{"compound": "singly coordinated O bonded to one Al near the a-Al2O3/monolayer WSe2 interface", "system": "1.0 Å deep in a-Al2O3, measured from interface 2", "method": "HSE06+D3(BJ)", "remark": "one site in one model; a metastable level; includes a wider rearrangement of the stack; not converged with the cell's size; this method missed its lab check; includes rebonding", "mass-weighted structural difference between the equilibrium geometries in charge states +1 and 0 [amu^½ Å]": 5.3}